compound, case, functional, remark, shortest F–Zn_surf bond distance [angstrom], max. F-Zn bond length (adsorbate-substrate) [angstrom], Δz above the uppermost heavy atom of the adsorbate-free surface [angstrom]
unfunctionalized (10-10) face of ZnO in the wurtzite structure, "F atom (bonded to 3 Zn of the surface) of the adsorbed product of the step WF5* → WF4* + F* (earlier: WF6 dissociates at its bond to F), coverage 0.75 per nm²", r2SCAN+rVV10, the product may have lower forms, 1.97, 2.10, -0.4